First-principles data

KAlSe2 in I-42d | DD-RSH-CAM with spin-orbit coupling | offset of the lowest direct gap above the band gap calculated with DD-RSH-CAM 0.00 eV
NaMgCl3 in R-3 | DD-RSH-CAM | offset of the lowest direct gap above the band gap calculated with DD-RSH-CAM 0.00 eV
rhombohedral CsGeCl3 | DD-RSH-CAM with spin-orbit coupling | offset of the lowest direct gap above the band gap calculated with DD-RSH-CAM 0.00 eV